RaCd2P2 (P-3m1) by PET-MAD-S 1.6 (machine-learned potential) → second-order elastic constant C44 17.29 GPa, Poisson's ratio (Voigt–Reuss–Hill average) 0.289, aggregate compressional wave velocity V_P 3.617 km s⁻¹, polycrystalline transverse sound velocity 1.971 km s⁻¹, θ_D^el 217.7 K
Ti4In2C (I41/amd, #141) by PET-OMat-S (machine-learned potential) → second-order elastic constant C44 55.36 GPa, Poisson's ratio (Voigt–Reuss–Hill average) 0.279, aggregate compressional wave velocity V_P 5.602 km s⁻¹, polycrystalline transverse sound velocity 3.103 km s⁻¹, θ_D^el 403.9 K